Calculated properties

r2SCAN predicts that Mg11Zn4InS16 (I-42m, no. 121) has a maximum local magnetic moment of 0.21 Bohr magnetons, a volume magnetization μ0M of 0.00 T and an energetic preference for ferromagnetism over the lowest-lying alternative ordering of -3 meV per magnetic atom.
r2SCAN predicts that CaWO4 (I41/a) has an elongation of the Wulff polyhedron of 1, an equilibrium morphology flatness of 1.17, a Wulff area ratio A_{hkl}/A_total for the dominant form of 37 %, a ⟨γ⟩_Wulff of 0.67 J m-2, a formation energy at a particle size of 5 nm of -2.806 eV per atom and an ECS sphericity of 0.94.
r2SCAN+rVV10 predicts that Mg5Bi2Te2 (100) (P-4m2, no. 115) has an ionization potential of 4.81 eV.
HSE06 predicts that ScInSiO5 (Pnma, no. 62) has a net spin moment of 0.00 μ_B/atom.
r2SCAN gives LiCu3AlSbO6 (2-1-11) (P312, no. 149) (remark: may be polar) a surface energy γ of 1.24 J m-2.
r2SCAN gives TiGaGe (P4/nmm, no. 129) a formation energy per atom of -0.41 eV per atom.
r2SCAN gives KNb4O4N (P4/mmm, no. 123) a formation energy per atom of -1.96 eV per atom.
the study of doping limits (r2SCAN, against HSE06's band edges) predicts that La5B4N9 (Pbcm, no. 57) has an upper limit of the Fermi level under n-type doping, measured down from the CBM of -0.58 eV, a p-type Fermi-level pinning energy above the valence-band maximum of 0.75 eV and a larger of the n-type and p-type doping limits of 0.75 eV.
r2SCAN predicts that Nb9C6Sb2 (Cm) has a net spin moment of 0.00 μ_B/atom.
PBEsol gives V6NiGe (201) (Pm-3, no. 200) a vacuum work function of 4.35 eV.
r2SCAN gives BaLaAu3 (Cmcm, no. 63) a K0 of 57 GPa.
r2SCAN+U gives Ba4Cu3O6F2 (I4/mmm, no. 139) a volume of 16.1 A^3/atom.
r2SCAN+rVV10 predicts that CdZnIn4Se4S4 (P-4) has a K0 of 37 GPa.
HSE06 gives SnGe3(SeO3)8 (P-1) a computed bandgap energy of 5.78 eV.
r2SCAN gives PbHf2Ge9O24 (P-31m, no. 162) a K0 of 232 GPa.
r2SCAN gives Ti3Re2C4 (R-3m, no. 166) (rich: C) a surface energy of the easiest face's energetically favored termination at the upper limit of the C chemical potential of 2.27 J m-2 and a WF of the most easily formed facet in its most stable termination at the carbon-rich chemical potential limit of 4.15 eV.
r2SCAN+rVV10 gives Sr24TcSi7O8 (Pm, no. 6) a computed bandgap energy of 0.26 eV.
HSE06 predicts that GeIr2O6 (Pmma, no. 51) has a maximum local magnetic moment of 0.32 Bohr magnetons and a volume magnetization μ0M of 0.00 T.
r2SCAN predicts that CaRe9Ru50 (Pm, no. 6) has a net spin moment of 0.00 μ_B/atom.
r2SCAN gives RhPtSb2 (P-6m2, no. 187) an elastic shear modulus of 45 GPa and a Young's modulus of elasticity of 122 GPa.
r2SCAN gives Al35P36H3 (P3m1) an elastic shear modulus of 47 GPa and a Young's modulus of elasticity of 120 GPa.
r2SCAN gives Mg3B4 (P63/mmc, no. 194) a net spin moment of 0.00 μ_B/atom.
HSE06 gives Na5WSbSe8 (Pnc2) a computed lowest direct bandgap of 1.92 eV.
a learned potential, on a structure that the potential relaxed and DFT didn't predicts that KHf8S10 (Pmm2, no. 25) has an equilibrium volume V0 from ML force field relaxation only (no DFT relaxation) of 19.40 A^3/atom, a ΔEf with both energy and relaxation from an ML potential instead of DFT of -1.711 eV per atom and a machine-learned force field energy above the hull of competing phases (MLFF-optimised geometry, not optimised by DFT) of 65 meV/atom.